Calculated properties

Within r²SCAN, CdMgLi2Te2Br2(100) surface (Pmc21) is found to have a specific surface energy of 0.23 J/m2.
Al2Au6Cu (P-62m) was studied in r²SCAN, where its crystal density equals 14.81 g cm⁻³, its cohesive energy Ec equals 3.71 eV/atom and its DOS(EF) equals 0.193 per eV per atom.
Within r²SCAN+rVV10, Nb6SiS14 (P1) is found to have a formation energy per atom of -1.07 eV/atom.
Within r²SCAN, Tl2GeO3 (P212121) is found to have a crystal density of 7.56 g cm⁻³, a formation energy ΔEcp relative to the most competing phases of 64 meV per atom and a cohesive energy Ec of 4.04 eV/atom.